| compound | symmetry | theory | remark | result |
|---|---|---|---|---|
| Im-3m W(110) on Pbam Pb3O4(110) | - | r2SCAN+rVV10 | - | shortest nearest-neighbour distance across the interface 1.79 Å; interface dipole potential step ΔV 0.952 eV |
| cubic ZnRh2O4(111) grown on orthorhombic Cu2HgSiS4(110) | - | r2SCAN+rVV10 with HSE06 band edges | - | barrier height for holes going from ZnRh2O4 to Cu2HgSiS4 -0.286 eV; barrier height for electrons going from Cu2HgSiS4 to ZnRh2O4 1.01 eV |
| MgHgSe2 | I-42d | an estimate of the branch point (r2SCAN) | - | branch-point energy relative to the valence band maximum 1.35 eV |
| monoclinic CuAl(001) grown on cubic TiC(100) | - | r2SCAN+rVV10 | - | work of separation (WoS) 2.41 J m⁻²; shortest nearest-neighbour distance across the interface 1.91 Å; work function difference (CuAl minus TiC) -0.129 eV |
| rhombohedral NiBr2(0001) grown on hexagonal ZnO(10-10) | - | r2SCAN+rVV10 | - | work of separation (WoS) 0.393 J m⁻²; shortest nearest-neighbour distance across the interface 3.23 Å; interface dipole potential step ΔV -0.333 eV |
| AlAs/GaP on GaAs0.875P0.125(001) | - | HSE06+SOC | - | barrier height for electrons going from AlAs to GaP -0.0138 eV; barrier height for holes going from AlAs to GaP -0.236 eV; computed band gap of AlAs 1.93 eV; computed band gap of GaP 1.68 eV |
| TaN(10-10) (P-6m2) grown on tetragonal Ba2Nb5O9(001) | - | r2SCAN+rVV10 | - | work of separation (WoS) 2.06 J m⁻²; shortest nearest-neighbour distance across the interface 2.17 Å; work function difference (TaN minus Ba2Nb5O9) 2.32 eV |
| TiO2(100) (P42/mnm) grown on orthorhombic SnS(100) | - | r2SCAN+rVV10 with HSE06 band edges | - | barrier height for holes going from TiO2 to SnS -2.99 eV; barrier height for electrons going from SnS to TiO2 -0.845 eV |
| cubic ZnSe(110) grown on cubic Mg3NF3(100), coincidence cell 2 | - | r2SCAN+rVV10 with HSE06 band edges | - | barrier height for holes going from ZnSe to Mg3NF3 1.18 eV; barrier height for electrons going from Mg3NF3 to ZnSe -1.96 eV |
| cubic Sc3InN(100) grown on orthorhombic GeAsSe(001) | - | r2SCAN+rVV10 | this method failed a lab check: work of separation | work of separation (WoS) 2.31 J m⁻² |
| tetragonal SnO2(101) grown on hexagonal CuAlO2(11-20) | - | r2SCAN+rVV10 | - | work of separation (WoS) 2.09 J m⁻²; shortest nearest-neighbour distance across the interface 1.83 Å; interface dipole potential step ΔV 1.22 eV |
| tetragonal ZrAl3(001) grown on tetragonal Ba2ZrS4(001) | - | r2SCAN+rVV10 | - | shortest nearest-neighbour distance across the interface 2.41 Å; interface dipole potential step ΔV 1.67 eV |
| tetragonal Pa(101) grown on tetragonal AcOBr(001) | - | r2SCAN+rVV10 | this method failed a lab check: work of separation | work of separation (WoS) 0.400 J m⁻² |
| In(101) on a Zr-ended CaZrO3(010) (orthorhombic perovskite structure) substrate | - | r2SCAN+rVV10 | this method failed a lab check: a work of adhesion's change between two substrates | interfacial cleavage energy 0.690 J m⁻²; W_ad (capped at 2γ_metal) 0.693 J m⁻²; wetting angle θ 70.1 degrees |
| Cd0.0625Mg0.9375S0.125Te0.875/CdTe0.625S0.375 heterostructure, coherently strained to (001)-oriented CdTe | - | HSE06+SOC | - | barrier height for electrons going from Cd0.0625Mg0.9375S0.125Te0.875 to CdTe0.625S0.375 -1.13 eV; barrier height for holes going from Cd0.0625Mg0.9375S0.125Te0.875 to CdTe0.625S0.375 -0.353 eV; computed band gap of Cd0.0625Mg0.9375S0.125Te0.875 2.58 eV; computed band gap of CdTe0.625S0.375 1.09 eV |
| P63/mmc Hf(0001) on R-3m Ba3V2O8(01-15), fit 3 | - | r2SCAN+rVV10 | - | shortest nearest-neighbour distance across the interface 2.06 Å; interface dipole potential step ΔV 1.73 eV |